Relaxed structures from a DFT study of HBr adsorbed on fluorinated MgO(111), with 13.1 bridging F per nm²

They can include metastable forms and reference structures, such as a clean host or a free molecule. Learned potentials proposed many of the starting structures, and made any amorphous part.

A slab (BrF24HMg36O24), relaxed in r2SCAN+rVV10 with the first 24 atoms held:
86
Lattice="10.2758 0 0 -5.1379 8.8991 0 0 0 24" pbc="T T F"
F 3.424 0.003 5
F 8.561 0.003 5
F 0.855 1.486 5
F 5.992 1.486 5
F -1.715 2.969 5
F 3.424 2.969 5
F 0.855 4.452 5
F 5.992 4.452 5
F -1.714 5.936 5
F 3.424 5.936 5
F -4.283 7.419 5
F 0.855 7.419 5
Mg -0.002 0.003 5.961
Mg 5.136 0.003 5.961
Mg 2.567 1.486 5.961
Mg 7.705 1.486 5.961
Mg -0.002 2.969 5.961
Mg 5.136 2.969 5.961
Mg -2.571 4.452 5.961
Mg 2.567 4.452 5.961
Mg -0.002 5.936 5.961
Mg 5.136 5.936 5.961
Mg -2.571 7.419 5.961
Mg 2.567 7.419 5.961
O 1.711 0.003 7.177
O 6.849 0.003 7.177
O -0.858 1.486 7.176
O 4.279 1.486 7.177
O 1.711 2.969 7.177
O 6.848 2.969 7.177
O -0.858 4.452 7.177
O 4.28 4.452 7.177
O -3.427 5.935 7.177
O 1.711 5.936 7.177
O -0.858 7.419 7.177
O 4.28 7.419 7.177
Mg 3.424 0.002 8.389
Mg 8.561 0.002 8.387
Mg 0.855 1.486 8.386
Mg 5.992 1.486 8.389
Mg -1.716 2.97 8.387
Mg 3.424 2.969 8.387
Mg 0.854 4.454 8.387
Mg 5.992 4.453 8.389
Mg -1.715 5.936 8.389
Mg 3.424 5.936 8.389
Mg -4.284 7.418 8.389
Mg 0.854 7.419 8.389
O -0.001 0.005 9.6
O 5.136 0.003 9.6
O 2.564 1.487 9.6
O 7.705 1.486 9.598
O -0.001 2.968 9.6
O 5.135 2.969 9.6
O -2.571 4.452 9.6
O 2.567 4.452 9.598
O -0.001 5.935 9.6
O 5.136 5.935 9.599
O -2.57 7.418 9.598
O 2.568 7.419 9.6
Mg 6.849 0.003 10.818
Mg 4.281 1.487 10.818
Mg 9.414 1.486 10.806
Mg 1.712 2.973 10.806
Mg 6.849 2.97 10.817
Mg -0.859 4.453 10.816
Mg 4.28 4.452 10.818
Mg -3.427 5.936 10.819
Mg 1.71 5.935 10.817
Mg -0.858 7.419 10.819
Mg 4.278 7.418 10.817
Mg -3.425 8.898 10.811
F 3.422 0.006 11.77
F 8.565 0.007 11.776
F 0.852 1.489 11.787
F 5.994 1.487 11.775
F -1.711 2.966 11.775
F 3.418 2.968 11.776
F 0.855 4.448 11.776
F 5.992 4.451 11.776
F -1.714 5.934 11.775
F 3.422 5.935 11.775
F 0.856 7.418 11.776
F 5.99 7.421 11.769
H 1.113 1.004 13.932
Br 1.608 0.126 14.934

A slab (BrF24HMg36O24), relaxed in r2SCAN+rVV10 with the first 24 atoms held:
86
Lattice="10.2758 0 0 -5.1379 8.8991 0 0 0 24" pbc="T T F"
F 3.424 0.003 5
F 8.561 0.003 5
F 0.855 1.486 5
F 5.992 1.486 5
F -1.715 2.969 5
F 3.424 2.969 5
F 0.855 4.452 5
F 5.992 4.452 5
F -1.714 5.936 5
F 3.424 5.936 5
F -4.283 7.419 5
F 0.855 7.419 5
Mg -0.002 0.003 5.961
Mg 5.136 0.003 5.961
Mg 2.567 1.486 5.961
Mg 7.705 1.486 5.961
Mg -0.002 2.969 5.961
Mg 5.136 2.969 5.961
Mg -2.571 4.452 5.961
Mg 2.567 4.452 5.961
Mg -0.002 5.936 5.961
Mg 5.136 5.936 5.961
Mg -2.571 7.419 5.961
Mg 2.567 7.419 5.961
O 1.711 0.003 7.177
O 6.849 0.003 7.177
O -0.858 1.486 7.177
O 4.28 1.486 7.177
O 1.711 2.969 7.177
O 6.848 2.969 7.177
O -0.858 4.452 7.177
O 4.28 4.452 7.177
O -3.427 5.936 7.177
O 1.711 5.935 7.177
O -0.858 7.418 7.177
O 4.28 7.419 7.176
Mg 3.423 0.002 8.387
Mg 8.561 0.003 8.39
Mg 0.853 1.486 8.388
Mg 5.994 1.486 8.389
Mg -1.715 2.969 8.39
Mg 3.423 2.969 8.385
Mg 0.853 4.453 8.388
Mg 5.994 4.453 8.388
Mg -1.715 5.935 8.389
Mg 3.423 5.937 8.387
Mg -4.284 7.419 8.389
Mg 0.854 7.419 8.389
O -0.001 0.004 9.6
O 5.136 0.002 9.598
O 2.568 1.488 9.601
O 7.705 1.486 9.601
O -0.002 2.969 9.599
O 5.133 2.969 9.6
O -2.571 4.452 9.601
O 2.568 4.45 9.601
O -0.001 5.935 9.6
O 5.136 5.937 9.598
O -2.571 7.42 9.6
O 2.567 7.418 9.6
Mg 1.71 0.002 10.817
Mg 6.849 0.002 10.819
Mg -0.858 1.486 10.818
Mg 4.282 1.482 10.805
Mg 1.707 2.969 10.808
Mg 6.849 2.969 10.823
Mg -0.858 4.453 10.818
Mg 4.282 4.456 10.805
Mg -3.427 5.936 10.819
Mg 1.71 5.936 10.817
Mg -0.858 7.419 10.818
Mg 4.28 7.418 10.819
F 3.424 0.008 11.775
F 8.562 0.002 11.776
F 0.858 1.489 11.776
F 5.987 1.484 11.769
F -1.712 2.969 11.776
F 3.423 2.969 11.788
F 0.858 4.45 11.776
F 5.986 4.454 11.77
F -1.714 5.936 11.776
F 3.424 5.93 11.775
F -4.284 7.42 11.775
F 0.854 7.418 11.775
H 4.091 2.966 13.86
Br 5.024 2.956 14.931

A slab (BrF24HMg36O24), relaxed in r2SCAN+rVV10 with the first 24 atoms held:
86
Lattice="10.2758 0 0 -5.1379 8.8991 0 0 0 24" pbc="T T F"
F 3.424 0.003 5
F 8.561 0.003 5
F 0.855 1.486 5
F 5.992 1.486 5
F -1.715 2.969 5
F 3.424 2.969 5
F 0.855 4.452 5
F 5.992 4.452 5
F -1.714 5.936 5
F 3.424 5.936 5
F -4.283 7.419 5
F 0.855 7.419 5
Mg -0.002 0.003 5.961
Mg 5.136 0.003 5.961
Mg 2.567 1.486 5.961
Mg 7.705 1.486 5.961
Mg -0.002 2.969 5.961
Mg 5.136 2.969 5.961
Mg -2.571 4.452 5.961
Mg 2.567 4.452 5.961
Mg -0.002 5.936 5.961
Mg 5.136 5.936 5.961
Mg -2.571 7.419 5.961
Mg 2.567 7.419 5.961
O 1.711 0.003 7.177
O 6.849 0.003 7.177
O -0.858 1.486 7.177
O 4.28 1.486 7.177
O 1.711 2.969 7.177
O 6.849 2.969 7.177
O -0.859 4.452 7.177
O 4.28 4.452 7.177
O -3.427 5.936 7.176
O 1.711 5.936 7.177
O -0.858 7.419 7.177
O 4.28 7.419 7.177
Mg 3.424 0.003 8.389
Mg 8.561 0.003 8.39
Mg 0.854 1.486 8.39
Mg 5.992 1.485 8.389
Mg -1.714 2.969 8.389
Mg 3.423 2.968 8.388
Mg 0.854 4.452 8.389
Mg 5.992 4.452 8.386
Mg -1.714 5.936 8.387
Mg 3.422 5.936 8.387
Mg -4.284 7.42 8.387
Mg 0.854 7.419 8.39
O -0.001 0.002 9.6
O 5.136 0.003 9.6
O 2.568 1.487 9.601
O 7.705 1.485 9.598
O -0.002 2.969 9.6
O 5.137 2.972 9.6
O 2.567 4.453 9.599
O 7.702 4.453 9.6
O -0.003 5.935 9.6
O 5.137 5.934 9.6
O -2.571 7.419 9.599
O 2.567 7.418 9.6
Mg 1.71 0.003 10.818
Mg 6.848 0.003 10.82
Mg -0.858 1.486 10.82
Mg 4.279 1.485 10.818
Mg 1.711 2.969 10.818
Mg 6.851 2.965 10.81
Mg -0.857 4.453 10.818
Mg 4.276 4.452 10.807
Mg -3.425 5.939 10.807
Mg 1.711 5.936 10.818
Mg -0.858 7.419 10.818
Mg 4.279 7.419 10.816
F 3.422 0.002 11.775
F 8.562 0.001 11.775
F 0.855 1.486 11.776
F 5.99 1.489 11.77
F -1.716 2.972 11.77
F 3.427 2.973 11.776
F 0.856 4.453 11.775
F 5.991 4.455 11.788
F -1.72 5.934 11.776
F 3.427 5.933 11.776
F 0.854 7.418 11.776
F 5.993 7.414 11.776
H 6.28 3.939 13.887
Br 6.755 3.108 14.937
